Calculated properties

Task: estimate the r²SCAN+rVV10 result for orthorhombic NiZn3S5 (No. 36).
Answer: E_f -0.71 eV per atom

Task: estimate the DFT-r2SCAN result for cubic NiAcO3 (No. 221) (NM calculation).
Answer: E_f -2.45 eV per atom